{"formula": "Gd2S3-type yttrium oxide (001)", "case": "12.8 Å film", "xc": "PBEsol", "electron affinity [eV]": 1.57, "lab value": "Y2O3 (Ia-3): electron affinity 1.84 eV"}
{"formula": "Mg1 S1 Sc3", "sg": "Pm3̄m, cubic", "case": "Fe-on-Mg substitution (Fe(Mg)), 1 in 8", "xc": "optB88-vdW", "remark": "doubtful", "density of states within about 0.4 eV of the Fermi level [states/eV per atom]": 0.908}